Computed values

HSE06 predicts that Rh on Pt's site in free-standing monolayer 1T-PtS2 (remark: such sites, shapes and spins missed their lab check) has a dNN(Rh–S), q = +1 of 2.30 Å, a Bader net charge on rhodium in charge state +1 of 0.61 e, a total magnetic moment (spin only) in charge state 0 of 1 μ_B, a dNN(Rh–S), q = 0 of 2.28 Å, a Bader net charge on rhodium in charge state 0 of 0.64 e and a total magnetic moment (spin only) in charge state -1 of 0.0 μ_B.